the study of a defect (r2SCAN, along one configuration coordinate) run on AlSi3C3N in No. 156, Zn-for-Al substitution (Zn(Al)) finished: full width at half maximum of the defect emission at 300 K = 0.43 eV, Huang-Rhys factor of the defect = 4.8
r²SCAN run on Ni2CuS4 in No. 227 finished: formation energy per atom = -0.43 eV per atom